First-principles data

Ni3Pt4Ga2 in C2/m
functional: r2SCAN
elastic constant C46: -10.9 GPa

Ti2Pd3Cu4 intermetallic in C2/m
functional: r2SCAN
elastic constant C44: 74.1 GPa
elastic constant C55: 61.3 GPa
elastic constant C66: 95.9 GPa
elastic constant C15: 26.5 GPa
elastic constant C25: 1.2 GPa
elastic constant C35: -19.0 GPa